Simulation summary

When hexagonal Ta₅Al₄ in P6₃/mcm is calculated with r2SCAN meta-GGA, the distance between the nearest tantalum and aluminum atoms is 2.62 Å and the shortest Ta–Ta distance is 2.72 Å.